Calculated properties

* Bi3La2Ba2 in I213, #199, (211) surface plane: PET-MAD adsorption energy of whole N2 by a learned potential, which relaxed the structures -2.18 eV
* Al5Ni2Co3 in R-3m, #166, (11-20) surface plane: PET-MAD adsorption energy of whole N2 by a learned potential, which relaxed the structures -0.34 eV
* Ni2Li3 in R-3m, #166, (0001) surface plane: PET-MAD adsorption energy of whole N2 by a learned potential, which relaxed the structures -0.71 eV